Cl4 I1 Tl1 (Fddd) by r2SCAN => shear modulus 5 GPa, Young's modulus 14 GPa